Computed values

- complex between the products RuOF₃ and HF of the gas-phase RuOF₄ + H abstraction reaction, doublet state: ωB97X-D3(BJ) r(Ru–F) of the scissile bond 2.31 angstrom, ruthenium-fluorine bond order from Mayer analysis for the bond that the reaction breaks 0.22, d(H–F) for the bond formed by the reaction 0.94 angstrom, Mayer bond order of the H–F bond formed in the reaction 0.91